ordered Hf₀.₅Zr₀.₅O₂ (space group Pc), pair made of substitutional F on the O site and a H interstitial defect, polar orthorhombic phase, Hf and Zr in alternate (001) planes, charge +1, spin 1/2, on the O site with 1 Hf and 2 Zr at a mean 2.11 Å, about C1 symmetry, nucleus: Zr with 7 O at 2.07 to 2.21 Å, 3.34 Å from the atom with the most spin | r2SCAN on HSE06 geometries (remark: not checked against measurements; this charge is never the stable one) | ⁹¹Zr nuclear quadrupole coupling constant (NQCC) 14.7 MHz
monoclinic ZrO2 (space group P21/c), La on Zr's site, charge +2, spin 3/2, about C1 symmetry, nucleus: Zr with 7 O at 2.03 to 2.33 Å, 5.72 Å from the atom with the most spin | PBEsol on HSE06 geometries (remark: a lower, rearranged state exists) | ⁹¹Zr nuclear quadrupole coupling constant (NQCC) 24.2 MHz | Voronoi spin population of the atom 0.006 electrons